DFT results

TlAuH2Cl8 [P-1] was studied in r²SCAN+rVV10, where its maximum phonon frequency equals 2245 cm^-1, its highest zone-centre LO frequency equals 2244 cm^-1, its mean vibrational frequency equals 308 cm^-1, its θD (from mean phonon frequency) equals 592 K, its largest phonon DOS gap equals 1479 cm^-1 and its zero-point vibrational energy (ZPVE) equals 57.4 meV/atom.